DFT results

| crystal | symmetry | case | method | calculated E_g (direct) [eV] | experiment |
|---|---|---|---|---|---|
| zirconium diselenide (ZrSe2) | - | two-dimensional structure | DFT-HSE06 | 1.869 | - |
| monoclinic CaCdZn4O6 | Cm | - | DFT-HSE06 | 2.380 | - |
| ZrRuN2 | R-3m | -3% uniaxial strain along [11-20] | HSE06@PBE | 1.794 | - |
| LiI | Fm-3m | at 3 GPa | DFT-HSE06 | 5.715 | LiI (Fm-3m) at ambient pressure: band gap 5.9 eV |
| tetragonal InAl2Sb3 | I-4m2 | - | PBEsol+D3(BJ) | 0.871 | - |
| cubic Sr2TiGeO6 | Fm-3m | - | DFT-PBEsol | 2.777 | - |
| trigonal ordered Na0.5Li0.5S | P3m1 | - | HSEsol | 2.227 | - |
| monoclinic ordered W0.75Mo0.25Se1.75Te0.25 | Cm | - | PBE0 | 2.335 | - |
| orthorhombic Pb2TiSnO6 | Pmm2 | - | SCAN | 2.330 | - |
| Sc3Al2N5 | R-3m | -4.5% biaxial strain in the (0001) plane | revTPSS | 1.064 | - |
| trigonal ordered Sn0.5Si0.5O2 | P-3m1 | - | DFT-HSE06 | 3.647 | - |
| monoclinic ordered Hf0.5Zr0.5Cl4 | P2 | - | r2SCAN+D3(BJ) | 4.012 | - |